Calculated properties

compound; symmetry; case; functional; remark; result
GeSi5C5Sn; Pmm2, orthorhombic; -; hybrid DFT (HSE06); -; D(E) averaged from about 0.4 eV below to about 0.4 eV above EF 0.092 states/eV per atom
Au8Hf; I4/mmm, tetragonal; -; DFT (r2SCAN); -; "ρ_calc 18.09 g/cm³; average nearest-neighbor distance 2.896 Å; cell length a 8.891 Å; c-axis length 4.074 Å; ⟨d⟩ from the Au site to its 12 NNs 2.941 Å"
Pb4SSe2Te; Cccm, orthorhombic; -; mTASK; doubtful; conduction-band effective mass 0.20 m_e
InRu5Hf4; P4/mmm, tetragonal; -; DFT-LDA; -; D(E) averaged from about 0.2 eV below to about 0.2 eV above EF 0.240 states/eV per atom
MgC12; -; two-dimensional (2D) nanosheet; DFT (r2SCAN); -; D(E) averaged from about 0.2 eV below to about 0.2 eV above EF 0.135 states/eV per atom
VHfSe2Te2; Cm, monoclinic; -; r²SCAN+D3(BJ); doubtful; D(E) averaged from about 0.2 eV below to about 0.2 eV above EF 0.353 states/eV per atom
Cd4S3Te; C2/c; -; PET-OMat-S (machine-learned potential); -; atomic volume 23.0 Å³/atom
V2GaSi; P63/mmc; -; r²SCAN+SOC; -; E_form -0.01 eV atom⁻¹
C22H12S4; P-1; -; HSE06+D3; -; theoretical energy gap 2.34 eV
Sn3Ge2Si; P3m1, trigonal; -; DFT (r2SCAN); -; E_form 0.13 eV atom⁻¹
BaMgZn5P2; P4/mmm; -; hybrid DFT (HSE06); -; theoretical energy gap 0.00 eV
Sn3As4; P-43m; at 1 GPa; PBEsol+D3; -; atomic volume 25.9 Å³/atom